| Compound | Theory | Remark | Electronic energy of reaction [eV] | Thermodynamic driving force as ΔG of reaction at 200 °C, each gas at 1 bar [eV] | Thermodynamic driving force as ΔG of reaction at 300 °C, each gas at 1 bar [eV] | Thermodynamic driving force as ΔG of reaction at 400 °C, each gas at 1 bar [eV] |
|---|---|---|---|---|---|---|
| reaction 1/2 ZrSi2(s) + SiH2I2(g) → 2 Si(s) + 1/2 ZrI4(g) + H2(g) | RPBE//rev-vdW-DF2 | this method missed its lab check, putting depositions too far uphill | -0.36 | -0.57 | -0.61 | -0.65 |